Task: estimate the rev-vdW-DF2 result for the reaction cymene* + O* → cyclo[C(CH(CH3)2)CHCHC(CH2)CHCH]* + OH* on Ru(0001) (cymene: p-cymene) (remark: not checked against measurements).
Answer: reaction energy with each species adsorbed separately 0.15 eV